Compound & Space group & System & Method & Energy relative to the R3 order with 54% unlike pairs [meV/atom] \\
\hline
Sc$_{2}$InGaO$_{6}$ & R3 & R3 ordering, 46% unlike pairs & MACE-MPA-0 (machine-learned potential) & 0.212 \\